{"compound": "GeO₄Ti", "space_group": "P6₃mc", "method": "PBE", "remark": "doubtful: it includes the strain energy of another functional's geometry", "energy of mixing ΔE_mix (reference states: TiO₂ and GeO₂, both in space group P63/mmc) [meV/atom]": -58.18}